Simulation summary

Q: What does GGA-PBE give for HfSe4Zr in P4/mmm (remark: doubtful)?
A: The density of states within about 0.2 eV of the Fermi level is 0.321 states/eV per atom.

Q: What does LDA give for Cr3MnSi4 in R3?
A: The density of states within about 0.2 eV of the Fermi level is 1.087 states/eV per atom and the spin polarisation near the Fermi level is 4.34 %.